Task: estimate the RPBE result for a (111) slab of Ba2ZnSb in Fm-3m.
Answer: barrier to splitting gaseous NH3 in RPBE 0.89 eV, barrier to splitting adsorbed NH3 in RPBE 1.34 eV, transition-state energy for splitting NH3 in RPBE 0.89 eV, adsorption energy of whole NH3 in RPBE -0.46 eV and energy of NH3's fragments side by side in RPBE -0.68 eV